DFT results

When a dilute Ga solute in Co6GeB2 [Immm] is calculated with r2SCAN meta-GGA, the solution energy of Ga is -0.31 eV, the enthalpy of solution of Ga at saturation is 0.07 eV and the ΔV per Ga atom is 0.2 Å³. We ran r2SCAN meta-GGA on a dilute Ga solute in Hf4N3 [R3m] and found that its solution energy of Ga is 1.38 eV, its enthalpy of solution of Ga at saturation is 2.45 eV and its ΔV per Ga atom is 0.5 Å³.